Cs$_6$OSe$_2$ (space group Fm-3m, No. 225) was studied in r2SCAN+rVV10, where its formation energy equals -1.30 eV per atom.
Within r2SCAN+rVV10, Tl$_4$BaI$_6$ (space group P4/mnc, No. 128) is found to have a density of 6.41 g/cm³ and a cohesive energy of 2.88 eV/atom.
Within r2SCAN meta-GGA, Ni$_3$Be$_2$Si$_4$ (space group Pnnm, No. 58) is found to have a net magnetic moment of 0.00 μB per atom.
CaGe$_3$HCl$_5$ (space group P3m1, No. 156) was studied in r2SCAN meta-GGA, where its density-of-states mass of the electrons equals 0.29 mₑ, its electron mass in the lightest direction equals 0.07 mₑ, its electrons' distance to the next band at their edge equals 0.12 eV, its density-of-states mass of the holes equals 1.29 mₑ, its hole mass in the lightest direction equals 0.32 mₑ and its holes' distance to the next band at their edge equals 0.00 eV.
Hf$_2$Nb$_3$H$_3$ (space group P4/nmm, No. 129) was studied in r2SCAN meta-GGA, where its spin polarisation of the current, negative for the minority spin equals 0.0 %, its lowest plasma frequency of any direction equals 2.12 eV, its highest plasma frequency of any direction equals 6.02 eV, its resistivity times mean free path equals 8.7 10⁻¹⁶ Ω m², its resistivity times mean free path, along the best axis equals 6.2 10⁻¹⁶ Ω m² and its resistivity times mean free path, along the worst axis equals 45.7 10⁻¹⁶ Ω m².
Within DFT (PBEsol), Ca$_3$Ag$_2$ZnPb$_3$ (space group P-6m2, No. 187) is found to have a spin polarisation of the current, negative for the minority spin of 0.0 %.
Within DFT (PBEsol), Li$_9$Hg (space group R-3m, No. 166) is found to have a calculated band gap of 0.00 eV.
LiLuS$_2$ (space group I4$_1$/amd, No. 141) was studied in r2SCAN meta-GGA, where its volume equals 19.4 Å³ per atom.
Within r2SCAN+rVV10, Cs$_2$SnO$_2$ (space group P2$_1$2$_1$2$_1$, No. 19) is found to have a net magnetic moment of 0.00 μB per atom.
In$_3$BO$_3$ (space group P6$_3$/m, No. 176) was studied in r2SCAN meta-GGA, where its net magnetic moment equals 0.00 μB per atom.
Within r2SCAN meta-GGA, Na2HfF6 (space group C2/c) is found to have a density of 5.20 g/cm³, an energy above competing phases of 23 meV/atom and a cohesive energy of 5.17 eV/atom.
PtAsS (space group P213) (wavelength: 633, thickness: 200) was studied in PBEsol, from the optical spectrum, where its plasma energy of the free electrons equals 3.38 eV.
cubic barium difluoride (space group Fm-3m, No. 225) was studied in r2SCAN meta-GGA, where its density equals 4.90 g/cm³, its energy above competing phases equals -1458 meV/atom and its cohesive energy equals 5.45 eV/atom. In the lab, it shows a density of 4.88 g/cm³ (fluorite, single crystal, theoretical (X-ray) density) and a cohesive energy of 1533 kJ/mol (atomization energy of the solid, per formula unit).
Within r2SCAN meta-GGA, RbPd$_2$As$_2$ (space group C2/m, No. 12) is found to have a resistivity at 300 K of 51.3 μΩ cm.
Within r2SCAN meta-GGA, thallium indium selenide (space group R-3m, No. 166) is found to have an electronic permittivity of 10.80, a lowest optical vibration of 40 cm⁻¹, a highest vibration at Γ, with the longitudinal shift of 200 cm⁻¹, a largest principal refractive index of 3.59 and a mean Born charge of In of 4.28 e.
Within Boltzmann equation in PET-MAD, on a structure that the potential relaxed and DFT didn't, with Lu's mass set to 45, TlLu2Ga3O9 (space group P63cm) (temperature: 300, mass of: Lu, mass: 45.0) is found to have a share of the lattice thermal conductivity that is tunnelling between modes at 300 K by the Boltzmann equation in a learned potential, with one element's mass changed of 7 %, a share of the heat-carrying phonons' scattering that is by four-phonon collisions at 300 K by the Boltzmann equation in a learned potential, with one element's mass changed of 3 % and a free path beyond which half of the heat is carried at 300 K by the Boltzmann equation in a learned potential, with one element's mass changed of 69.7 nm.
Li$_2$BaGe (space group Pmmn, No. 59) was studied in HSE06 with spin-orbit coupling, where its band gap by HSE06 with spin-orbit coupling equals 0.00 eV, its inversion energy by HSE06 (negative if inverted) equals 0.63 eV and its topological band gap by HSE06 equals 0.00 eV.
BaBeAlI$_7$ (space group P1, No. 1) was studied in an optimally tuned hybrid with spin-orbit coupling, where its calculated band gap equals 5.05 eV.
Within r2SCAN meta-GGA, thallium hexafluorogermanate (space group R3, No. 146) is found to have a static dielectric constant of 10.8.
barium digermanide (space group P-3m1, No. 164) was studied in DFT (PBEsol), where its resistivity at 300 K of a square wire 8 nm wide equals 94.4 μΩ cm.
Within HSE06 hybrid DFT, germanium dihydride (space group Cmcm, No. 63) is found to have a calculated band gap of 3.27 eV.
Within r2SCAN meta-GGA, AlPN$_2$ (space group Cc, No. 9) is found to have a volume of 13.0 Å³ per atom.
Within DD-r2SCANH with spin-orbit coupling, Hg$_3$OI (space group P-1, No. 2) is found to have a calculated band gap of 2.03 eV.
Na$_2$Hf$_2$CBi$_2$ (space group I4/mmm, No. 139) was studied in DFT-LDA, where its net magnetic moment equals 0.00 μB per atom.